First-principles data

We ran LDA on the (10-10) surface of V2Mo3Cr4 [P-3m1] (14.5 Å film) (remark: doubtful: it includes the strain energy of another functional's geometry) and found that its surface energy is 3.62 J/m².